Simulation summary

r2SCAN+rVV10 gives Sb2TeSe2 (space group P-3m1) a density of 5.96 g/cm³, an energy above competing phases of 52 meV/atom and a cohesive energy of 2.89 eV/atom.